Simulation summary

When Cs₂SiCl₅F (space group I4mm, tetragonal) is calculated with LDA, the energy of mixing from Cs2SiF6 and Cs2SiCl6 in the Fm-3m structure is 10.89 meV/atom.